DFT results

At the r2SCAN+SOC level, TlHfS2F(010) in P21/m, #11 (d_slab = 7.3 Å) (remark: doubtful: it includes the strain energy of another functional's geometry) shows a surface energy of 0.45 J/m². According to WC, Pt4Cu5(001) in I4/mmm, #139 (d_slab = 5.7 Å) (remark: doubtful: it includes the strain energy of another functional's geometry) has a surface energy of 2.37 J/m². At the HSE06 level, La3Ni2Ge2(100) in Immm, #71 (d_slab = 4.3 Å) (remark: doubtful: it includes the strain energy of another functional's geometry) shows a surface energy of 1.08 J/m². At the r2SCAN level, Ti3PdAl2(100) in Cmmm, #65 (d_slab = 3.8 Å) shows a surface energy of 1.90 J/m².